Simulation summary

We ran PBEsol on Co$_{8}$Ga$_{4}$Nb$_{3}$Ta [Pm$\bar{3}$m] and found that its density of states within about 0.4 eV of the Fermi energy is 0.534 states/eV per atom, its spin polarization near the Fermi level is 2.78 %, its highest spin moment of any atom is 0.981 Bohr magnetons, its MCA energy (positive for easy-axis anisotropy) is 0.000 meV/atom, its MAE density (easy axis if positive) is 0.000 MJ/m³ and its M$_{orb}$ for the most magnetic atomic species is 0.040 Bohr magnetons.
We ran WC on Pt$_{2}$ScSi$_{2}$ [P4/nmm] and found that its density of states within about 0.4 eV of the Fermi energy is 0.471 states/eV per atom.
When a Br substitutional on Cu in rhombohedral perovskite CuLaO$_{3}$ (1 in 8) is calculated with r²SCAN, the density of states within about 0.4 eV of the Fermi energy is 0.198 states/eV per atom.
When Au$_{2}$CaSi$_{2}$ [Fmmm] is calculated with r²SCAN, the density of states within about 0.4 eV of the Fermi energy is 0.265 states/eV per atom.
We ran r²SCAN on a neutral Sn vacancy (site 2 of 3) in Si$_{3}$Sn [P3m1] (36-atom cell) and found that its density of states within about 0.4 eV of the Fermi energy is 0.176 states/eV per atom.
We ran r2SCAN+SOC on AlPd$_{3}$ [I4/mcm] and found that its density of states within about 0.4 eV of the Fermi energy is 0.518 states/eV per atom.
When a Se substitutional on B in AuBNi$_{3}$Y [P$\bar{3}$1m] (1 in 6) is calculated with HSE06, the density of states within about 0.4 eV of the Fermi energy is 0.333 states/eV per atom.
We ran PBEsol on Nb substituting for Zr in ZrNi2Si2 [I4/mmm] (1 in 5) and found that its density of states within about 0.4 eV of the Fermi energy is 0.612 states/eV per atom.